strontium tin germanide SrSn2Ge2, (11-20)-oriented film, ≈10-Å-thick layer with the outermost Sn substituted by Al, indices in the ordered crystal's lattice basis by SOGGA => computed VBM–CBM gap 0.0 eV
monoclinic Cs2CdI4 (P2_1/m), calcium-for-cadmium substitution (Ca_Cd), 1 of 4 replaced by r2SCAN meta-GGA => substitution energy E_sub -2.6 eV